Computed values

O4TaTi (space group I41md, #109) | r2SCAN+U (remark: with a gain too small to trust) | spin-spiral twist rate q 338 ° per nm | spin-spiral period 11 Å | departure from collinearity between the closest mutually rotated neighbouring moments in the spiral 78 deg
MnScSi (space group Pnma, #62) | r²SCAN | spin-spiral twist rate q 196 ° per nm | spin-spiral period 18 Å | departure from collinearity between the closest mutually rotated neighbouring moments in the spiral 76 deg
CsV3Se3 (space group P21/m) | r2SCAN+rVV10 | spin-spiral twist rate q 285 ° per nm | spin-spiral period 13 Å | departure from collinearity between the closest mutually rotated neighbouring moments in the spiral 63 deg
CuGa2O4 (space group Imma, #74) | r2SCAN+U (remark: with a gain too small to trust) | spin-spiral twist rate q 163 ° per nm | spin-spiral period 22 Å | departure from collinearity between the closest mutually rotated neighbouring moments in the spiral 47 deg
AlCu2FeO4 (space group R-3m, #166) | r2SCAN+U (remark: with a gain too small to trust) | spin-spiral twist rate q 284 ° per nm | spin-spiral period 13 Å | departure from collinearity between the closest mutually rotated neighbouring moments in the spiral 83 deg
AlFe2Ru3 (space group P4/mmm, #123) | r²SCAN | spin-spiral twist rate q 328 ° per nm | spin-spiral period 11 Å | departure from collinearity between the closest mutually rotated neighbouring moments in the spiral 69 deg
PtAs2O6 (space group P-31m) | r²SCAN (remark: with a gain too small to trust) | spin-spiral twist rate q 510 ° per nm | spin-spiral period 7 Å | departure from collinearity between the closest mutually rotated neighbouring moments in the spiral 61 deg
Li4MnS9Ta3Ti (space group R3m, #160) | r2SCAN+rVV10 | spin-spiral twist rate q 355 ° per nm | spin-spiral period 10 Å | departure from collinearity between the closest mutually rotated neighbouring moments in the spiral 60 deg
NiO4Rh2 (space group Imma, #74) | r2SCAN+U (remark: with a gain too small to trust) | spin-spiral twist rate q 223 ° per nm | spin-spiral period 16 Å | departure from collinearity between the closest mutually rotated neighbouring moments in the spiral 76 deg
Cu4MnTiO6 (space group Cm) | r2SCAN+U | spin-spiral twist rate q 475 ° per nm | spin-spiral period 8 Å | departure from collinearity between the closest mutually rotated neighbouring moments in the spiral 41 deg
Mn2NiO6W (space group R3, #146) | r2SCAN+U (remark: with a gain too small to trust) | spin-spiral twist rate q 146 ° per nm | spin-spiral period 25 Å | departure from collinearity between the closest mutually rotated neighbouring moments in the spiral 20 deg
Ni2SnO4 (space group Fd-3m) | r2SCAN+U (remark: with a gain too small to trust) | spin-spiral twist rate q 351 ° per nm | spin-spiral period 10 Å | departure from collinearity between the closest mutually rotated neighbouring moments in the spiral 75 deg